DFT results

When rhombohedral Ga5Al2P3Sb4 (R3m, No. 160) (under biaxial strain of +2% in the (0001) plane) is calculated with r²SCAN, the ε_⊥ (normal to the (0001) plane) is -0.883 %.
When hexagonal TlCuO2 (P63/mmc, No. 194) (under biaxial strain of +1.5% in the (0001) plane) is calculated with r²SCAN, the ε_⊥ (normal to the (0001) plane) is -1.065 %.
We ran HSE on rhombohedral SrLa2SnO6 (R3, No. 146) (under biaxial strain of +2% in the (0001) plane) and found that its ε_⊥ (normal to the (0001) plane) is -2.266 %.
When BaGe7P12 (R-3) (+2% biaxial strain in the (0001) plane) is calculated with r²SCAN, the ε_⊥ (normal to the (0001) plane) is -0.964 %.